crystal	symmetry	system	method	result
Sc$_2$ZrN$_3$	Immm	wavelength: 633, thickness: 10	DFT-PBEsol	polarization contrast in reflectance at 633 nm 3 points; average 400–700 nm optical absorption per particle volume for a small spherical nanoparticle in water 9.4 μm² per μm³; average 700–1350 nm optical absorption per particle volume for a small spherical nanoparticle in water 31.5 μm² per μm³; average interband ε$_2$ from 800 to 2500 nm 0.8
KCuZrS$_3$	Cmcm	-	DFT-r2SCAN	modulus of rigidity 28 GPa; Young's modulus 68 GPa
AcSb	Fm-3m	-	r2SCAN+rVV10	bulk modulus K 54 GPa
La$_3$Pt$_8$Ga$_3$	C2/m	-	Meep, on r2SCAN	dense L/S contrast of the mask 95.4 %; mask's best-focus shift between two pitches 7.7 nm
HfCu$_2$	I4/mmm	-	DFT-r2SCAN	bulk modulus K 149 GPa
Fe5Co4Ge	C2/m	-	DFT-r2SCAN	principal plasma energy ratio ħω_p,mid/ħω_p,max 0.98; solar absorptance α$_s$ (flat surface) 39 %; luminous transmittance in daylight (10 nm film) 22 %; −Re(ε)/Im(ε) at a wavelength of 633 nm 0.07; optical reflectance for 633 nm light 56 %; polarization contrast in reflectance at 633 nm 1 points
BaPtGe	P2$_1$3	-	the bands' velocities (r2SCAN, with PBEsol's spin-orbit correction)	ħω_p (r2SCAN, incl. any SOC correction) 2.30 eV
TiSb$_{12}$O$_{20}$	I23	-	r2SCANh, of the electrons alone, at long wavelengths	birefringence Δn 0.000; real part of the refractive index 2.327
K4Hf5O12	P-3m1	(11-22) surface	DFT-r2SCAN	surface energy σ 1.1 J/m2
Cd$_3$Te$_2$S	Cmc2$_1$	temperature: 300	r2SCAN+rVV10	lattice contribution to the c-axis thermal conductivity at 300 K from Boltzmann transport theory at the r2SCAN level 3.17 W/mK
HgZn$_3$Te$_4$	Pmn2$_1$	-	strained cells' levels (r2SCAN, without spin-orbit coupling)	deformation potential constant E$_1$ for electrons 6.8 eV
(10-12) Sc$_3$InN$_2$ surface	P6$_3$/mmc	-	DFT-r2SCAN	work function Φ 3.2 eV